DFT (r2SCAN) gives a (101)-oriented surface of Co₂TbSi₂ (space group I4/mmm) (terminated by Si over Co) a tensile surface stress τ averaged over in-plane directions of 1.7 N/m.